## β-PtI2 (P21/c)
r²SCAN+D4 results
volume: 35.9 Å³/atom

## potassium silver gallium selenide (KAg₄GaSe₄) (#111)
r²SCAN results
energy of formation: -0.46 eV/atom

## ZnBeSi2O6 (C222)
r²SCAN results
volume: 10.4 Å³/atom

## elpasolite K₂NaCrF₆
r²SCAN+U results
energy of formation: -3.15 eV/atom

## potassium calcium tin chloride (K₂CaSnCl₆) (#225)
r²SCAN+rVV10 results
net moment: 0.00 μB/atom

## intermetallic MgRh₃Al₂ (#164)
r²SCAN results
volume: 13.6 Å³/atom

## BaMn2N2 (I4/mmm)
HSE results
calculated band gap: 1.31 eV

## sodium lithium zinc chloride (NaLi₃Zn₂Cl₈) (#166)
r²SCAN+rVV10 results
volume: 20.2 Å³/atom

## cesium bismuth sulfide (CsBi₃S₅) (#62)
r²SCAN results
electronic permittivity: 8.55

## barium strontium oxide (Ba₂SrO₂) (#164)
r²SCAN results
density: 5.04 g/cm³
energy above competing phases: 159 meV/atom
cohesive energy: 4.46 eV/atom
states at Fermi level: 0.56 per eV per atom

## BiPo (P-3m1)
r²SCAN results
net moment: 0.00 μB/atom

## RbIn₂AsF₆ (#216)
r²SCAN+rVV10 results
volume: 18.8 Å³/atom

## lead sulfocyanate (Pb(SCN)₂) (#115)
r²SCAN results
net moment: 0.00 μB/atom

## vanadium dioxide fluoride (VO₂F) (#9)
r²SCAN results
calculated least direct gap: 1.87 eV

## Ga2O3 (Pmn21)
r²SCAN results
net moment: 0.00 μB/atom

## scandium gold beryllium silicide (Sc₃AuBe₃Si₂) (#63)
r²SCAN results
net moment: 0.00 μB/atom

## Tb8MgO8Cl10 (P-3m1)
r²SCAN results
density: 5.30 g/cm³
energy above competing phases: 3 meV/atom

## Sc₂PCl₂ (#164)
rev-vdW-DF2 results
volume: 21.1 Å³/atom

## lanthanum platinum boride (LaPt₂B) (#180)
r²SCAN results
phonon-limited resistivity at 300 K: 49.1 μΩ cm

## SrAg₂GeS₄ (#23)
HSE results
calculated band gap: 1.39 eV
experimental value: SrAg2GeS4 (tetragonal): band gap = 1.73 eV

## molybdenum gallium germanide (MoGa₃Ge) (#166)
r²SCAN results
energy of formation: -0.07 eV/atom

## Li2AgAlB4 (R-3m)
r²SCAN+rVV10 results
energy of formation: -0.17 eV/atom

## NiSbAs (Pmn21)
r²SCAN results
calculated band gap: 0.00 eV

## CsAlSiS4 (C2)
HSE results
calculated band gap: 4.62 eV

## PbHgF6 (R-3)
r²SCAN results
density: 6.78 g/cm³
energy above competing phases: -11 meV/atom
cohesive energy: 2.97 eV/atom

## lutetium rhenium telluride (Lu₄ReTe₂) (#123)
r²SCAN+rVV10, from the Fermi surface results
mean plasma frequency: 2.86 eV

## thallium titanium oxide (Tl₂TiO₃) (#63)
r²SCAN+rVV10 results
calculated band gap: 2.18 eV

## CsGaI4 (I-4)
r²SCAN+rVV10 results
calculated least direct gap: 3.27 eV

## radium hafnium sulfide (RaHfS₃) (#194)
r²SCAN results
net moment: 0.00 μB/atom

## Zr4PdZn (Cmmm)
GGA-PBE results
net moment: 0.00 μB/atom

## calcium lead chloride (CaPb₂Cl₆) (#139)
r²SCAN results
electronic permittivity: 3.86

## potassium silver oxide (KAg₃O₄) (#223)
r²SCAN, from the Fermi surface results
mean plasma frequency: 2.81 eV